MnB4O7 [Cmcm], (010) surface, ending in O over 2 B, Mn, 4 O and 2 O / r²SCAN+U / empty surface states below conduction bottom 1.44 eV / tensile surface stress averaged over directions 1.6 N/m